| compound | space group | case | observed | method | remark | result |
|---|---|---|---|---|---|---|
| karrooite (MgTi2O5) | - | - | Young's modulus = 250 GPa (298 K) | DFT-r2SCAN | - | modulus of rigidity (G) 79 GPa; elastic modulus (E) 207 GPa |
| Pb3CdS4 | Pm-3m | - | - | r2SCAN+rVV10 | - | modulus of rigidity (G) 32 GPa; elastic modulus (E) 83 GPa |
| CH3BO2N2 | P21 | - | - | HSE06+D3 | - | calculated smallest direct gap 5.85 eV; volumetric mass density 1.92 g cm⁻³; decomposition energy (negative if stable) 82 meV per atom |
| BaCaLa2O2F6 | P4mm | - | - | DFT-r2SCAN | - | orientationally averaged coefficient of linear thermal expansion αL at 300 K from fully quasiharmonic r²SCAN calculations 19.0 10⁻⁶/K; absolute ratio of negative- to positive-Grüneisen mode contributions to thermal expansion at 300 K, calculated with r²SCAN 0.00 %; absolute deviation of the average CLTE at 300 K from 17 × 10⁻⁶/K, calculated with r²SCAN 0.1 10⁻⁶/K |
| Nb4NiGe (211) | I422 | spin polarization neglected | - | DFT-r2SCAN | - | specific surface energy 2.39 J/m2 |
| WB2S4 (0001) | P-3m1 | - | - | r2SCAN+rVV10 | - | specific surface energy 0.14 J/m2 |
| Sc3NiC4 | Immm | spin-orbit: if heavy | - | DFT-r2SCAN | - | ρ(300 K) for 8 nm × 8 nm wire (r2SCAN, SOC-corrected where applicable) 33.8 μΩ·cm |
| Bi25FeO39 | P1 | - | - | r2SCAN+U | - | incompressibility 49 GPa |
| CsSm5Te8 | C2/m | - | - | HSE06 with spin-orbit coupling where it matters, at 300 K | without spin-orbit coupling | HSE06 density-of-states hole mass mdh 0.87 m₀; HSE06 electron DOS mass 0.72 m₀ |
| Ga6O | R-3m | no spin | - | DFT-HSE06 | - | V/N 20.8 Å³ per atom |
| MoI3 (031) | Pmmn | - | - | r2SCAN+rVV10 | - | specific surface energy 0.15 J/m2 |
| Ta2W3Si10 (20-7) | C2/m | - | - | DFT-r2SCAN | - | specific surface energy 2.39 J/m2 |